We ran DFT (r2SCAN) on Cs3Al2F9 (P63/mmc) and found that its average Bader charge of Cs is 0.94 e, its average Bader charge of Al is 2.63 e and its average Bader charge of F is -0.90 e.